## ordered Ge$_{0.125}$Si$_{0.875}$ (Pmm2)
LDA results
lowest optical phonon at the zone centre (negative if imaginary): 108.7 cm⁻¹

## Mg3Zn2S5 (I4/mmm)
PBEsol results
lowest optical phonon at the zone centre (negative if imaginary): 33.93 cm⁻¹

## Pb$_{2}$Ge (Fm$\bar{3}$m)
LDA results
lowest optical phonon at the zone centre (negative if imaginary): 73.38 cm⁻¹

## TaNbCN (P3m1)
PET-OMat-S (machine-learned potential) results
lowest optical phonon at the zone centre (negative if imaginary): 156.5 cm⁻¹

## ordered GaAs$_{0.5}$Sb$_{0.5}$ (P3m1)
WC results
lowest optical phonon at the zone centre (negative if imaginary): 42.18 cm⁻¹

## TlScF4 (P4/mmm), +2% uniaxial strain along [001]
PBEsol results
lowest optical phonon at the zone centre (negative if imaginary): -65.69 cm⁻¹
mean electronic relative permittivity: 2.754
long-wavelength refractive index (mean over directions): 1.659
birefringence (extraordinary less ordinary index): -0.026

## Cu$_{2}$O (Pn$\bar{3}$m), -1.2% biaxial strain in the (111) plane
PBE results
lowest optical phonon at the zone centre (negative if imaginary): 67.88 cm⁻¹

## Co5Pd3SiGe3 (P3m1)
MACE-MPA-0 (machine-learned potential) results
lowest optical phonon at the zone centre (negative if imaginary): 49.18 cm⁻¹

## AsFeNi$_{2}$O$_{6}$ (R3)
MACE-MPA-0 (machine-learned potential) results
lowest optical phonon at the zone centre (negative if imaginary): 162.4 cm⁻¹

## Rb$_{2}$PdC$_{2}$ (P$\bar{3}$m1)
PBEsol results
lowest optical phonon at the zone centre (negative if imaginary): 37.71 cm⁻¹

## hcp Cd (P6$_{3}$/mmc), -4.5% biaxial strain in the (0001) plane
PET-OMAD-S (machine-learned potential) results
lowest optical phonon at the zone centre (negative if imaginary): 39.83 cm⁻¹

## LiCu3O2 (R-3m)
PBEsol results
lowest optical phonon at the zone centre (negative if imaginary): 68.08 cm⁻¹